uncovered (0001) face of ruthenium, N atom (bonded to 2 C and Hf) of intact adsorbed Hf(NEt2)4, coverage 0.63 per nm² by r2SCAN on r2SCAN+rVV10 geometries → Q_Bader of N (ground state) -1.27 e
P21/c ZrO2 with 12.5% of the cations replaced by Tb, charge-balanced by O vacancies at 3.12% site concentration, stress-free, one quasi-random Zr28Tb4O62 cell by HSE06 on r2SCAN+rVV10 geometries (remark: not checked against measurements; a more distorted form of the stress-free polar phase is lower) → energy relative to the polar orthorhombic Pca2_1 phase -50.2 meV per formula unit
Si0.5Ge0.5(100) with Si–OH and Ge–H on every dimer, alternating sides along the dimer row, Ru atom (in O3Ru; bonded to 3 O, and to Ge of the surface) of reacted RuO4 (split into O2Ru (on Ge and Si), O (on Si) and O (on Ge and Si)), coverage 0.82 per nm² by r2SCAN ΔSCF on r2SCAN+rVV10 geometries (remark: not checked against measurements; one random arrangement of the alloy; other products may be lower; less sure for a transition metal in a compound) → initial-state contribution to the Ru 3d5/2 core-level shift relative to Ru bonded to 4 O in gas-phase RuO4 -6.48 eV
ZnSe, Al_Zn-Li_Zn pair, charge 0, Cs symmetry, local vibrational mode: the highest of 6, mainly a stretch of Se-Li by RPBE at r2SCAN's lattice → harmonic mode frequency ω (64-site supercell, Brillouin zone sampled at one point) 428 cm-1
clean Ta(110) single-crystal surface, ordered monolayer of the carboxylic acid C7H6O2 (R-COOH → RCOO* + ½ H2, R = phenyl), 5.21 molecules per nm², 2 per cell by r2SCAN+rVV10 on rev-vdW-DF2 geometries (remark: this kind of calculation missed its lab check; such changes were mostly too negative; a carboxylate has bent over, and binds through its carbon too) → work-function modification Δϕ due to the coating -1.42 eV
loss of one I atom from adsorbed CoI2 to the Co/Si-terminated CoSi2(110) surface, leaving CoI* and I* by harmonic transition-state theory on r2SCAN+rVV10//rev-vdW-DF2 (remark: the same calculation in rev-vdW-DF2 missed its lab check on barriers; DFT didn't follow the whole path) → log10 of the rate constant of the forward reaction in s⁻¹ at 200 °C 13.0, log10 of the rate constant of the forward reaction in s⁻¹ at 300 °C 13.1, log10 of the rate constant of the forward reaction in s⁻¹ at 400 °C 13.1, lg(k_rev/s⁻¹) at 300 °C, site-normalised, unit coverages 1.2
freestanding (101)-oriented tetragonal Hf0.5Zr0.5O2 (P42/nmc) thin film with a thickness of 5 cation layers, indexed on a 3.6 × 3.6 × 5.2 Å cell, Hf and Zr in alternate planes, 1×2 cell, bare by r2SCAN on r2SCAN+rVV10 geometries (remark: not checked against measurements; it may have no barrier to the lower form; only metastable) → E_surf (mean of both faces) 1.2 J/m², ΔE vs. bulk monoclinic (P21/c) 465.3 meV per cation, vacuum-level difference ΔE_vac between the two sides (absolute value) 0.04 eV
HfO2/SiO2 on Si0.75Ge0.25(001) pseudomorphically strained to Si, added S atom (bonded to 1 Si at 1.99 Å; 1.6 Å into the amorphous SiO2 from the Si0.75Ge0.25/SiO2 interface at the channel's lower face) at a Si dangling bond (backed by two Ge and one O) with added S (charge 0; spin moment 1 μB; 0.8 Å into the amorphous SiO2 from the Si0.75Ge0.25/SiO2 interface at the channel's lower face) in a stack by HSE06 ΔSCF (remark: atoms' shifts narrowly missed their lab check; one small model of the interface; the alloy is an ordered stand-in; the mean of any spin-split line; includes a move of the unpaired electrons, which photoemission may not show) → sulfur 2p3/2 core-electron binding energy (ref. Si0.75Ge0.25 VBM, single-line experimental calibration) 159.49 eV
interstitial O in a non-crystalline In-Ga-Zn mixed oxide (In:Ga:Zn = 2:3:1 by moles of metal), at a site where it rests at charge 0 as a peroxide ion, with O bonded to In at 2.11 Å, In at 2.17 Å, and O bonded to In at 2.12 Å, In at 2.12 Å by HISS (remark: a learned potential made the glass; not checked against measurements, and a related check on crystals missed; a single hole may be bound too weakly; one site in one model; includes a lasting rearrangement of the glass; a lower form of another sort isn't counted) → (−1/−2) defect level below the bottom of the conduction band 1.98 eV, (−1/−2) defect level above the top of the valence band 1.49 eV
dissociation of adsorbed Pt(CH2CHCH2)2 into adsorbed Pt(CH2CHCH2)(CH2CHCH) and H on Pt(111) by harmonic transition-state theory on optB88-vdW//rev-vdW-DF2 (remark: the same calculation in rev-vdW-DF2 missed its lab check on barriers) → log10 of the rate constant of the forward reaction in s⁻¹ at 200 °C 3.7, log10 of the rate constant of the forward reaction in s⁻¹ at 300 °C 5.4, log10 of the rate constant of the forward reaction in s⁻¹ at 400 °C 6.6, lg(k_rev/s⁻¹) at 300 °C, site-normalised, unit coverages 4.9, common logarithm of the reaction probability per molecule striking the surface from the gas at 300 °C 0.0
monoclinic ZrO2, C_O-Sc_Zr pair, charge 0, spin 1/2, on the O site with 3 Zr at a mean 2.09 Å, about C1 symmetry, nucleus: Sc with 6 O at 2.07 to 2.26 Å and 1 C at 2.30 Å, part of the defect, 2.3 Å from the atom with the most spin by PBEsol on HSE06 geometries (remark: this charge is never the stable one) → spin-up minus spin-down electron count in the atom's Voronoi cell 0.038 electrons
ZnInGaO4 in R3m, #160, Rh_In defect, ordered model, neutral by HSE06 → distance between Rh and its 6 nearest O neighbours 2.08 Å, Rh–O bond-stretching force constant (6 nearest O neighbours) 5.9 eV/Å²
initially bare rutile SnO2(110), after replacing 2.3 O per nm² by 2 Br each, removal of one surface atom as SnBr4(g), 1.29 nm² cell by r2SCAN+rVV10 (remark: not checked against measurements; an upper bound; sensitive to the slab's thickness) → energy of removal at the most favourable site found, using surface ligands where any are needed 8.72 eV
β-Si3N4 in P6_3/m, #176, Pd_Si defect, charge -2, spin 1, about Cs symmetry, nucleus: N with 2 Si at 1.66 Å and 1 Pd at 2.05 Å, 2.05 Å from the atom with the most spin by HSE06 → isotropic hyperfine parameter A_iso of ¹⁴N 22.1 MHz, ¹⁴N anisotropic hyperfine constant b (A∥ = a + 2b) 3.07 MHz, ¹⁴N nuclear quadrupole coupling constant -2.00 MHz, quadrupole asymmetry parameter 0.15, spin-up minus spin-down electron count in the atom's Voronoi cell 0.164 electrons, site-projected net spin of s character (PAW sphere) 0.016 electrons
substitutional W–V_Rh pair diffusion along the Σ3 (112)[1-10] symmetric tilt grain boundary in CsCl-type RhAl by PBEsol (remark: not checked against measurements; a path might leave an antisite behind) → diffusion barrier along [11-1] 3.90 eV, excess migration barrier over bulk for the easiest direction -0.08 eV, migration barrier in the easiest direction minus the bulk's, plus the segregation energy -0.79 eV
a-SiO_x with x = 1.5 (simulation cell: Si44O66), one Ar atom by r2SCAN on r2SCAN+rVV10 geometries (remark: not checked against measurements; the glass is a bond-switching model; in some cells the top is approximate, as no saddle converged) → permeation energy barrier ΔE_perm (top of the easiest pathway through the glass, with the free gas as zero), median value for 5 cells 1.51 eV, median diffusion barrier over 5 cells (highest point on the lowest-barrier path through the glass, relative to the lowest-energy site) 1.55 eV
rhombohedral LaAlO3, V_La defect, net spin 1 μB at charge -2 and 0 μB at charge -3 by HSE06 (remark: such energies were too low in their lab check) → E_em for electron capture at q = -2 (vertical, if radiative) 3.38 eV, vertical absorption energy for exciting a valence band electron to the defect at charge -2 2.08 eV
Ar solute atom at the Σ9 (114) symmetric tilt grain boundary about the [1-10] axis in body-centred cubic Mo, one solute atom per 0.84 nm² by r2SCAN (remark: only its sign was checked against measurements) → Rice-Wang strengthening energy per solute atom (positive = strengthening, negative = embrittling), solute left at its as-cleaved site -5.02 eV, change in work of separation per unit area (solute left in its as-cleaved position) -0.95 J/m²
a regular Si-Si bond with added 2 Cl near the interface of nitrided SiO2 on Si(001), 1.2 Å into the Si from interface 1 by HSE06 (remark: one site in one model; the passivant doesn't stay bonded at the defect; not checked against measurements) → binding energy w.r.t. 2 gas-phase Cl atoms (positive when bound), Fermi level at the conduction band edge of Si 3.29 eV
Cl substituting for Si at the coincidence interface of Pnma NiSi(010) with Ta-terminated WC-type TaN(0001), one solute atom per 1.42 nm², matched at 5:19 surface cells, rotated by 7.4°, TaN strained by 3.5% and -3% by PBEsol (remark: the same calculation in r2SCAN missed its lab check; an idealized interface, with no sites tried inside the TaN; the conductor would break within itself first) → change in Griffith work of interfacial separation per solute atom (Rice-Wang, negative if embrittling), solute on the NiSi fracture surface -2.57 eV
oxygen vacancy near the interface between amorphous Al2O3 and ZnO(11-20), 0.6 Å into the ZnO from interface 2, at a site bonded to 1 Al + 3 Zn by HSE06 (remark: one site in one model; this method missed its lab check) → thermodynamic charge transition level ε(+2/0) referenced to the ZnO valence band maximum 2.51 eV, E_CBM(ZnO) − ε(+2/0) 0.01 eV, (+2/0) charge transition level above the a-Al2O3 VBM 3.11 eV, conduction band minimum of amorphous Al2O3 minus the (+2/0) charge transition level 2.32 eV
reaction [HfF(OH)3(H2O)3](aq) ⇌ [HfF(OH)4(H2O)]⁻(aq) + H2O + H⁺(aq) by r2SCAN-D4/SMD//B3LYP-D4 with 12 explicit outer waters (remark: the same calculation in ωB97M-V/SMD missed its lab check; the method's mean absolute error on like measurements is 2.6 log units) → ionisation constant pKa at 25 °C 5.7
Ge4SeS3 in P-1, interstitial Cr, an ordered alloy by HSE06 (remark: a lower state may be missing; a less sure level; this method missed its lab check on levels) → zero-phonon energy for electron capture at a centre of charge +2 1.04 eV, lattice reorganization energy λ (e⁻ capture, initial q = +2) 0.44 eV, luminescence band maximum for radiative capture of an electron by the defect with charge +2 0.60 eV, emission FWHM at 300 K for electron capture in charge state +2 0.36 eV
amorphous InGaO_x (In/Ga = 1/1), O atom (bonded to 2 In and 1 Ga; 2.57 Å from the defect) at interstitial H (charge -1; as a hydroxyl; nearest metals Ga at 2.5 Å, In at 2.5 Å, In at 2.7 Å, In at 2.7 Å and In at 2.8 Å) by r2SCAN (remark: such values missed their lab check; a learned potential made the glass; it may ionize in a larger cell; metals trap two of the electrons, and in HSE06 such forms are almost never as stable as charge +1; includes a lasting rearrangement of the glass) → electric quadrupole coupling constant C_Q of the O-17 nucleus 5.00 MHz, η (EFG) 0.15